DFT results

Al3 Co1 Ni2 (space group No. 123) by GGA-PBEsol => elastic constant C33 227.2 GPa, elastic constant C44 135.9 GPa, Poisson's ratio (Hill average) 0.288, longitudinal speed of sound in a polycrystal 6.947 km/s, transverse speed of sound in a polycrystal 3.791 km/s, elastic Debye temperature 556.4 K
AlTaO4 (aluminum orthotantalate) (space group No. 12) by r²SCAN+D3(BJ) (remark: doubtful: it includes the strain energy of another functional's geometry) => formation energy -3.21 eV per atom